{"formula": "barium titanium oxide", "sg": "Pm-3m, #221", "case": "substitutional Sn on the Ti site, 1 out of 8", "xc": "PW91", "remark": "doubtful: it includes the strain energy of another functional's geometry", "substitution energy [eV]": 5.4}